Compound, Symmetry, Theory, Result
CuNaRb₄O₂Se, P4/mmm, r²SCAN+rVV10 shifted to the HSE06 gap, "calculated offset of the absorption onset above the band gap 0.83 eV; direct-transition absorption onset at α = 10 × 10⁴ cm⁻¹ 3.84 eV; linear absorption coefficient (direct transitions, 589 nm) 0.00 per μm; η_max of an ideal 0.5 μm thick solar cell (direct transitions only) 4.0 %"
Fe6NiIr, P4/mmm, r²SCAN, imaginary part of the interband dielectric function at 0.5 eV 77; imaginary part of the interband dielectric function at 0.75 eV 80; imaginary part of the interband dielectric function at 1 eV 42; imaginary part of the interband dielectric function at 1.25 eV 33; imaginary part of the interband dielectric function at 1.5 eV 31; imaginary part of the interband dielectric function at 2 eV 22
CuNiCa₄, C2/c, r²SCAN, average volume per atom 28.2 Å³ per atom
SnIn₄Pd₃Ba₂, P4̄m2, r²SCAN, closest Pd–In contact distance 2.71 Å; closest In–Sn contact distance 2.88 Å; closest Ba–In contact distance 3.59 Å